First-principles data

Calculations on the elementary step WF6* + SiCl3* → WF5* + SiCl3F* on Si-terminated tetragonal WSi2(112) with optB88-vdW//rev-vdW-DF2 (remark: the same calculation in rev-vdW-DF2 missed its lab check; a much lower path may exist; further bonds break past the saddle) yield an E_act vs. separately adsorbed reactants of 1.66 eV.
With HSE06, we obtain for the (C_i + F_i) complex in diamond cubic silicon (Fd-3m, #227) (charge 0, spin 1/2, about Cs symmetry, nucleus: Si with 1 C at 1.87 Å and 3 Si at 2.32 to 2.47 Å, 1.87 Å from the atom with the most spin) (remark: sensitive to the k-mesh; the isotropic part lacks core polarization) a ²⁹Si A-tensor principal component of least magnitude of 29.6 MHz, a ²⁹Si A-tensor principal component of second-largest magnitude of 30.0 MHz and a ²⁹Si HF tensor principal value A_ii (largest in magnitude) of 31.4 MHz.
Calculations on the gas-phase dissociative ionization e⁻ + RuCpH → RuH⁺ + Cp + 2 e⁻ with ωB97M-V//ωB97X-D3(BJ) (remark: not checked against measurements; a ground state's spin is unsure) yield a 0 K thermochemical threshold energy of 11.98 eV.
With r2SCAN+rVV10 with PBEsol's Born charges and ε∞, we obtain for a (111) superlattice of perovskite SrTiO3 and CaTiO3 (2 and 2 cation planes in turn, stress-free, space group P1, pseudocubic axes a ≤ b ≤ c, single domain at 0 K and fixed strain) (remark: this method missed its lab check; a very soft mode makes the permittivity uncertain normal to the layers; functionals disagree over twofold along one direction; functionals disagree on whether it's polar; the cell is polar, so this may be a frozen ferroelectric's response; omits the quantum motion that keeps real SrTiO3 non-polar) a ⟨ε_s⟩ of 1470, a cross-plane static dielectric constant κ of 2470, an ε_a(0) of 1190, a static ε_r along b of 1450 and a static dielectric constant along c of 1760.
With HSE06, we obtain for the (B_Si + H_i) complex in α-quartz silica (P3_221, #154) (charge +1, spin 1/2, about C1 symmetry, nucleus: O with 1 B at 1.37 Å and 1 Si at 1.63 Å, 2.38 Å from the atom with the most spin) (remark: HSE06, which gave the structure, may spread the hole too far) an isotropic hyperfine interaction with the oxygen-17 nucleus of -2.25 MHz, an anisotropic ¹⁷O hyperfine coupling constant b (A∥ = a + 2b) of -4.34 MHz, a ¹⁷O quadrupolar coupling constant C_Q of -6.48 MHz, a η of 0.24, a local spin population from Voronoi analysis of 0.023 electrons and a s-orbital spin population in the atom's PAW sphere of 0.001 electrons.
With RPBE on rescaled rev-vdW-DF2 geometries, we obtain for a substitutional Ag atom in the top layer of W(100) (remark: the same calculation in rev-vdW-DF2 missed its lab check on pure metals) a substitution energy of Ag for W relative to bulk Ag and bulk W of -0.49 eV and a segregation energy E_seg with respect to the same type of site at a depth of 4.6 Å (negative if this site is favoured) of -3.15 eV.
Calculations on MoCl* + H* → Mo* + HCl* on the silicon-terminated (110) surface of Mo5Si3 with r2SCAN+rVV10//rev-vdW-DF2 (remark: this method puts whole depositions too far uphill) yield a reaction energy at infinite separation of the adsorbed species of 2.68 eV.
With LAK on r2SCAN geometries, we obtain for an In atom (neighbours O at 2.06, 2.06, 2.09, 2.18 and 2.23 Å; nearest metal Zn at 2.89 Å; 3.54 Å from the defect) at an O vacancy holding one H (charge 0; as H on metal; the missing O was bonded to 1 In and 2 Ga; nearest metals Ga at 1.6 Å, In at 2.1 Å, Ga at 2.4 Å, In at 3.5 Å and Zn at 3.5 Å) in InGaZnO4 in a low-density amorphous state at 5.53 g/cm³ (remark: not checked against measurements; a learned potential made the glass; the isotropic part lacks core polarization; this form is never the stable one in HSE06) a ¹¹⁵In isotropic hyperfine coupling constant of 35.5 MHz, a weakest principal hyperfine coupling to the indium-115 nucleus of 29.4 MHz, a second-strongest principal hyperfine coupling to the indium-115 nucleus of 30.0 MHz and a largest-magnitude eigenvalue of the In-115 hyperfine matrix of 47.2 MHz.
With PBEsol on HSE06 geometries, we obtain for the (Va_In + Va_P) complex in ZB indium phosphide (charge +1, spin 1/2, about Cs symmetry, nucleus: In with 4 P at 2.56 Å, 4.8 Å from the atom with the most spin) (remark: the isotropic part lacks core polarization) an indium-115 isotropic HFC constant of -14.9 MHz and a b(¹¹⁵In) (A∥ = a + 2b) of -0.35 MHz.
Calculations on the point defect Sn_Si in 4H-silicon carbide (P6_3mc, #186) (4H polytype, hexagonal (h) Si site, neutral, 1e20 defects/cm³, averaged over directions) with HSE06 (partly with r2SCAN force constants) + T-matrix and Boltzmann transport (remark: the same calculation in r2SCAN missed its lab check; from a small supercell, whose images affect the defect strongly) yield a lattice thermal conductivity reduction at 300 K of 63 % and an increase in inverse thermal conductivity at 300 K of 3.6 m K/kW.
With scalar-relativistic PBE0, we obtain for an isolated system of one neutral krypton atom and one neutral lutetium atom (lowest electronic state found, classical scattering by the repulsive part of the potential, by centre-of-mass energy) (remark: not checked against measurements) a σ_MT(E = 100 eV) of 5.12 Å², a σ_MT(E = 300 eV) of 3.17 Å², a σ_MT(E = 1000 eV) of 1.75 Å² and a σ_MT(E = 3000 eV) of 0.976 Å².
Calculations on the gas-phase dissociative ionization e⁻ + WF4Cl2 → WF3Cl2⁺ + F + 2 e⁻ with r2SCAN-D4//ωB97X-D3(BJ) (remark: not checked against measurements) yield a 0 K thermochemical threshold energy of 13.21 eV.
With ωB97M-V/SMD//B3LYP-D4 with no outer waters, we obtain for the aqueous-phase ligand exchange [Fe(H2O)6]²⁺ + NO3⁻ → [Fe(NO3)(H2O)5]⁺ + H2O (ligand, in any protonation state: nitrate) (remark: this method missed its lab check; the method's mean absolute error on like measurements is 8.1 log units) a decadic logarithm of the complexation constant at 25 °C of 1.6 and a Δ_rG° at 25 °C of -9.1 kJ/mol.
Calculations on CH3CCH3 adsorbed on Si-terminated NiSi2(111) with rev-vdW-DF2 yield a net Bader charge of the adsorbate of -0.78 e, a ΔΦ (after minus before adsorption) at one adsorbate per 1.15 nm² of -0.29 eV and a harmonic ν_max of the adsorbate of 2988 1/cm.
Calculations on interstitial hydrogen in amorphous indium gallium zinc oxide (In:Ga:Zn = 2:1:2) (161-atom sample no. 7, Fermi level at the conduction band minimum, against ½H2) with HSE06 (relaxed in HSE06) (remark: a learned potential made the glass; not checked against measurements) yield a min. E_f over sites (charge state +1) of -1.33 eV and an energy of formation at the most favourable site (charge -1, only the hydride included at -1) of 0.75 eV.
Calculations on a Zn atom (bonded to 4 O; 2.58 Å from the defect) at interstitial H (charge -1; as a hydroxyl; nearest metals Zn at 2.3 Å, Zn at 2.4 Å, Ga at 2.5 Å, Zn at 2.5 Å and Zn at 2.6 Å) in amorphous Ga-Zn oxide (Ga:Zn = 1:5) with HSE06 on r2SCAN geometries (remark: such values missed their lab check; a learned potential made the glass; it may ionize in a larger cell; metals trap two of the electrons, and in HSE06 such forms are almost never as stable as charge +1; includes a lasting rearrangement of the glass) yield an electric quadrupole interaction constant C_Q(⁶⁷Zn) of -14.3 MHz.